Calculated properties

formula & case & functional & remark & result \\
\hline
hydroxylated MgO(111) surface with 13.1 bridging OH groups per nm² & surface O atom (bonded to 2 H and 3 Mg; donating an H bond to Br, donating 2 H bonds to O; 0.2 Å above the adsorbate-free surface's top heavy atom) beside reacted HBr (split into Br (with no bond to the surface) and H (on O)), at a coverage of 1.09/nm² & PBEsol ΔSCF on r2SCAN+rVV10 geometries & its lab check passed, but had no case like this; other products may be lower & O 1s BE (vs. E$_{vac}$ of the adsorbate-free surface, one-point calibration to experiment) 536.03 eV; XPS chemical shift of O 1s from the substrate component 3.66 eV \\
bare monoclinic ZrO2(-111) & surface O atom (bonded to 2 Zr, and to Ge of the adsorbate; 0.1 Å above the adsorbate-free surface's top heavy atom) beside reacted GeCl4 (split into Cl3Ge (on O and Zr) and Cl (on Zr)), coverage 0.75 per nm² & HSE06 ΔSCF on r2SCAN+rVV10 geometries & its lab check passed, but had no case like this; other products may be lower & O 1s BE (vs. E$_{vac}$ of the adsorbate-free surface, one-point calibration to experiment) 536.54 eV; XPS chemical shift of O 1s from the substrate component 1.36 eV \\
surface-hydroxylated m-HfO$_{2}$($\bar{1}$11) (2.3 OH_t and 2.3 OH_br per nm²) & surface O atom (bonded to Hf, and to Zn of the adsorbate; 0.1 Å above the adsorbate-free surface's top heavy atom) beside the adsorbed product of the step O-H* + O-ZnEt* → (O)2Zn* + C2H6 (earlier: ZnEt2 binds at O-H and loses Et as C2H6), at a coverage of 0.76/nm² & HSE06 ΔSCF on r2SCAN+rVV10 geometries & its lab check passed, but had no case like this; the product may have lower forms & O 1s BE (vs. E$_{vac}$ of the adsorbate-free surface, one-point calibration to experiment) 534.51 eV; XPS chemical shift of O 1s from the substrate component -0.69 eV \\
α-quartz SiO$_{2}$(10$\bar{1}$0) bearing 7.6 vicinal Si-OH per nm² & surface O atom (bonded to Si, and to Al of the adsorbate; accepting an H bond from O; 0.3 Å below the adsorbate-free surface's top heavy atom) beside the adsorbed product of the step O-H* + AlMe3 → O-AlMe2* + CH4, at a coverage of 0.76/nm² & HSE06 ΔSCF on r2SCAN+rVV10 geometries & its lab check passed, but had no case like this; the product may have lower forms & O 1s BE (vs. E$_{vac}$ of the adsorbate-free surface, one-point calibration to experiment) 536.95 eV; XPS chemical shift of O 1s from the substrate component -1.14 eV \\
bare β-Ga$_{2}$O$_{3}$ (010) surface & surface O atom (bonded to 2 Ga, and to Hf of the adsorbate; 0.1 Å below the adsorbate-free surface's top heavy atom; one of 2 alike) beside intact adsorbed HfCp(NMe2)3, at a coverage of 0.73/nm² & HSE06 ΔSCF on r2SCAN+rVV10 geometries & its lab check passed, but had no case like this; the surface is metastable, as it has a lower form; partly dissociated, with a bond stretched by over 18%; a bond of the surface opens & O 1s BE (vs. E$_{vac}$ of the adsorbate-free surface, one-point calibration to experiment) 536.41 eV; XPS chemical shift of O 1s from the substrate component 0.11 eV \\
hydroxylated wurtzite ZnO(0001), with 5.6 bridging OH per nm² & surface O atom (bonded to H and Zn, and to Sn of the adsorbate; accepting an H bond from O, donating an H bond to O; 0.7 Å above the adsorbate-free surface's top heavy atom) beside the adsorbed product of the step O-Sn(iPr)(NMe2)2* + H2O → O-Sn(iPr)(NMe2)(OH)* + HNMe2 (earlier: Sn(iPr)(NMe2)3 binds at O-H and loses NMe2 as HNMe2), coverage 0.92 per nm² & PBEsol ΔSCF on r2SCAN+rVV10 geometries & its lab check passed, but had no case like this; the slab has an unscreened polarization field; the slab's own field lowers the top's lines by roughly 0.2 eV against the substrate's; the product may have lower forms & O 1s BE (vs. E$_{vac}$ of the adsorbate-free surface, one-point calibration to experiment) 534.29 eV; XPS chemical shift of O 1s from the substrate component 0.77 eV \\
α-Al$_{2}$O$_{3}$(0001) after hydroxylation, with 5.1 OH/nm² in terminal and 5.1 OH/nm² in bridging positions & surface O atom (bonded to 2 H and Al; donating an H bond to O; 0.2 Å below the adsorbate-free surface's top heavy atom) beside intact adsorbed HfCl4, at a coverage of 0.73/nm² & HSE06 ΔSCF on r2SCAN+rVV10 geometries & its lab check passed, but had no case like this; a bond of the surface opens & O 1s BE (vs. E$_{vac}$ of the adsorbate-free surface, one-point calibration to experiment) 539.70 eV; XPS chemical shift of O 1s from the substrate component 3.21 eV \\
hydroxylated hexagonal La2O3(0001), with 10.0 OH per nm² & surface O atom (bonded to 2 La, and to Si of the adsorbate; accepting an H bond from O; level with the adsorbate-free surface's top heavy atom) beside the adsorbed product of the step O-H* + SiH3(NiPr2) → O-SiH3* + HNiPr2, coverage 0.83 per nm² & HSE06 ΔSCF on r2SCAN+rVV10 geometries & its lab check passed, but had no case like this; one of several forms of this termination; the surface is metastable, as it has a lower form; the product may have lower forms; a little less sure, as it converged slowly & O 1s BE (vs. E$_{vac}$ of the adsorbate-free surface, one-point calibration to experiment) 534.13 eV \\
Si(111) with a full monolayer of Cl, one bound to each top Si atom & O atom (bonded to 2 Si of the surface) of reacted H2O2 (split into H2O (with no bond to the surface) and O (on Si)), at a coverage of 0.87/nm² & r2SCAN ΔSCF on r2SCAN+rVV10 geometries & other products may be lower & O 1s BE (vs. E$_{vac}$ of the adsorbate-free surface, one-point calibration to experiment) 536.76 eV \\
bixbyite-phase Y$_{2}$O$_{3}$(111) after hydroxylation, with 3.1 OH/nm² in bridging positions & O atom (in C2F3O2; bonded to C, and to 2 Y of the surface) of the adsorbed product of the step OH* + CF3COOH → O2CCF3* + H2O, at a coverage of 0.52/nm² & HSE06 ΔSCF on r2SCAN+rVV10 geometries & its lab check passed, but had no case like this; the product may have lower forms & O 1s BE (vs. E$_{vac}$ of the adsorbate-free surface, one-point calibration to experiment) 536.64 eV; XPS chemical shift of O 1s from the substrate component 3.83 eV \\
NH$_{2}$- and NH-covered beta-phase Si$_{3}$N$_{4}$(0001) (6.0 and 6.0 per nm², respectively) & O atom (in C2CoNO3; bonded to N) of the adsorbed product of the step Co(CO)3(NO) → Co(CO)2(NO)* + CO, at a coverage of 0.67/nm² & r2SCAN ΔSCF on r2SCAN+rVV10 geometries & its lab check passed, but had no case like this; the product may have lower forms; less sure, as electrons probably drifted into a level that the hole pulls down & O 1s BE (vs. E$_{vac}$ of the adsorbate-free surface, one-point calibration to experiment) 537.03 eV \\
bare GaN(10-10) & O atom (bonded to O, and to Ga of the surface) of intact adsorbed O3, coverage 1.01 per nm² & r2SCAN ΔSCF on r2SCAN+rVV10 geometries & its lab check passed, but had no case like this; at best metastable, as a reacted form is lower; less sure, as electrons probably drifted into a level that the hole pulls down & O 1s BE (vs. E$_{vac}$ of the adsorbate-free surface, one-point calibration to experiment) 536.60 eV \\
amorphous Ta2O5 with 4.7 OH per nm² & surface O atom (bonded to H and Ta, and to Ta of the adsorbate; 2.2 Å below the adsorbate-free surface's top heavy atom) beside the adsorbed product of the step O-H* + Ta(NtBu)(NEt2)3 → O-Ta(NtBu)(NEt2)2* + HNEt2, coverage 0.79 per nm² & PBEsol ΔSCF on r2SCAN+rVV10 geometries & its lab check passed, but had no case like this; one small patch, and a learned potential made the glass; the surface is metastable, as it has a lower form; the product may have lower forms & O 1s BE (vs. E$_{vac}$ of the adsorbate-free surface, one-point calibration to experiment) 536.05 eV; XPS chemical shift of O 1s from the substrate component 0.70 eV \\
dimer-reconstructed Si$_{0.5}$Ge$_{0.5}$(100) bearing OH on Si and H on Ge in all dimers, in an alternating left-right pattern along the row & surface O atom (bonded to Si and Ge; 1.3 Å below the adsorbate-free surface's top heavy atom) beside reacted F2 (split into 2 × F (on Si)), at a coverage of 0.82/nm² & HSE06 ΔSCF on r2SCAN+rVV10 geometries & one random arrangement of the alloy; other products may be lower & O 1s BE (vs. E$_{vac}$ of the adsorbate-free surface, one-point calibration to experiment) 535.18 eV \\
bare Ru(0001) slab & O atom (bonded to C) of intact adsorbed COS, at a coverage of 0.99/nm² & RPBE ΔSCF on r2SCAN+rVV10 geometries & its lab check passed, but had no case like this; at best metastable, as a reacted form is lower & O 1s core-level binding energy relative to E$_{F}$ (calibrated against one experimental peak) 532.67 eV \\
o-phase Hf$_{0.5}$Zr$_{0.5}$O$_{2}$ with W(001) top and bottom electrodes & O atom (bonded to 2 Hf at 2.11 to 2.26 Å and 2 Zr at 2.20 to 2.32 Å; 2.7 Å from the defect's centre; 3.8 Å into the orthorhombic Hf0.5Zr0.5O2 from the electrode's outer plane that the polarization points towards) at an O vacancy (4.1 Å into the orthorhombic Hf0.5Zr0.5O2 from the electrode's outer plane that the polarization points towards) in a stack & r2SCAN ΔSCF & atoms' shifts narrowly missed their lab check; one small model of the interface; the oxide's binding energies are probably too high & O 1s BE (vs. E$_{F}$, calibrated to one measured line) 531.20 eV \\